According to HSE06 ΔSCF on r²SCAN+rVV10 geometries, a surface Ti atom (bonded to 5 O, and to S of the adsorbate; 1.6 Å below the adsorbate-free surface's top heavy atom) beside intact adsorbed MeSH on TiO2(001) (anatase, hydroxylated, terminal OH at 4.7 nm⁻²) (coverage 0.78 per nm²) (remark: its lab check passed, but had no case like this; the real surface's full reconstruction is left out; less sure for a transition metal in a compound) has a XPS chemical shift of Ti 2p3/2 from the substrate component of -0.28 eV. At the RPBE ΔSCF on r²SCAN+rVV10 geometries level, a surface Ti atom (bonded to 5 N, and to N of the adsorbate; level with the adsorbate-free surface's top heavy atom; one of 3 alike) beside the adsorbed product of the step Ta(NtBu)(NEt2)3 → Ta(NtBu)(NEt2)2* + NEt2* on clean TiN(100) (coverage 0.86 per nm²) (remark: its lab check passed, but had no case like this; the product may have lower forms) shows a XPS chemical shift of Ti 2p3/2 from the substrate component of 0.13 eV. According to RPBE ΔSCF on r²SCAN+rVV10 geometries, a surface Ti atom (bonded to H and 8 Si, and to C of the adsorbate; level with the adsorbate-free surface's top heavy atom) beside intact adsorbed dicobalt hexacarbonyl tert-butylacetylene on bare C54-phase TiSi2(001) (coverage 0.64 per nm²) (remark: its lab check passed, but had no case like this; the thin slab distorts; the surface is metastable, as it has a lower form; partly dissociated, with a bond stretched by over 18%) has a XPS chemical shift of Ti 2p3/2 from the substrate component of 0.38 eV.